First-principles data

[r2SCAN+rVV10] zinc blende Al0.67Sc0.33N with P on 4.17% of the anion sites, stress-free, one quasi-random Al32Sc16P2N46 cell: effective coordination of Al atoms = 3.8, mean bond length of aluminum atoms = 1.915 Å, effective coordination of Sc atoms = 4.0, mean bond length of scandium atoms = 2.085 Å, effective coordination of N atoms = 3.8, mean bond length of nitrogen atoms = 1.953 Å
[r2SCAN+rVV10] antipolar ZrO2 (Pbca) with Al at 6.25% of cation sites and 1.56% of O sites left vacant for charge compensation, dopants filling neighbouring cation planes sequentially, planes normal to b of the polar phase, stress-free, Zr30Al2O63 cell: effective coordination of Al atoms = 5.1, mean bond length of aluminum atoms = 1.932 Å, effective coordination of Zr atoms = 6.7, mean bond length of zirconium atoms = 2.143 Å, effective coordination of O atoms = 3.3, mean bond length of oxygen atoms = 2.125 Å
[r2SCAN+rVV10] zinc blende AlN with Nd on 4.17% of the cation sites, stress-free, one quasi-random Al46Nd2N48 cell: effective coordination of Al atoms = 4.0, mean bond length of aluminum atoms = 1.897 Å, effective coordination of Nd atoms = 4.0, mean bond length of neodymium atoms = 2.248 Å, effective coordination of N atoms = 3.9, mean bond length of nitrogen atoms = 1.900 Å
[r2SCAN+rVV10] layered hexagonal (held flat) Al0.75Sc0.25N with Zn on 4.17% of the cation sites and Zr on 4.17% of the cation sites, stress-free, one quasi-random Al32Sc12Zr2Zn2N48 cell: effective coordination of Al atoms = 4.5, mean bond length of aluminum atoms = 1.969 Å, effective coordination of Zr atoms = 4.8, mean bond length of zirconium atoms = 2.089 Å, effective coordination of Sc atoms = 4.8, mean bond length of scandium atoms = 2.111 Å
[r2SCAN+rVV10] antipolar orthorhombic (Pbca) HfO2 with Al on 6.25% of the cation sites and Nb on 6.25% of the cation sites, clamped to the polar phase's (001) plane at 0% biaxial strain, in its own lowest orientation, one quasi-random Hf28Al2Nb2O64 cell: effective coordination of Al atoms = 5.4, mean bond length of aluminum atoms = 1.979 Å, effective coordination of Hf atoms = 6.8, mean bond length of hafnium atoms = 2.136 Å, effective coordination of Nb atoms = 6.6, mean bond length of niobium atoms = 2.049 Å
[r2SCAN+rVV10] zinc blende AlN with Sr on 16.7% of the cation sites and Ti on 16.7% of the cation sites, stress-free, one quasi-random Al32Sr8Ti8N48 cell: effective coordination of Al atoms = 3.9, mean bond length of aluminum atoms = 1.909 Å, effective coordination of Ti atoms = 4.0, mean bond length of titanium atoms = 1.942 Å, effective coordination of Sr atoms = 4.0, mean bond length of strontium atoms = 2.408 Å
[r2SCAN+rVV10] zinc blende Al0.75Sc0.25N with Zn on 4.17% of the cation sites and Hf on 4.17% of the cation sites, stress-free, one quasi-random Al32Sc12Hf2Zn2N48 cell: effective coordination of Al atoms = 4.0, mean bond length of aluminum atoms = 1.909 Å, effective coordination of Sc atoms = 4.0, mean bond length of scandium atoms = 2.067 Å, effective coordination of Zn atoms = 4.0, mean bond length of zinc atoms = 2.030 Å
[r2SCAN+rVV10] phosphorus-substituted AlN in the layered hexagonal structure held planar, with 4.17% of anion sites occupied by P, stress-free, Al48P2N46 cell: effective coordination of Al atoms = 4.5, mean bond length of aluminum atoms = 1.955 Å, effective coordination of N atoms = 4.5, mean bond length of nitrogen atoms = 1.949 Å, effective coordination of P atoms = 4.9, mean bond length of phosphorus atoms = 2.176 Å
[r2SCAN+rVV10] wurtzite AlN alloyed with In and Gd at 8.33% and 8.33% of the cation sites, respectively, stress-free, one quasi-random Al40In4Gd4N48 cell: effective coordination of Al atoms = 4.0, mean bond length of aluminum atoms = 1.905 Å, effective coordination of In atoms = 4.0, mean bond length of indium atoms = 2.128 Å, effective coordination of Gd atoms = 4.0, mean bond length of gadolinium atoms = 2.220 Å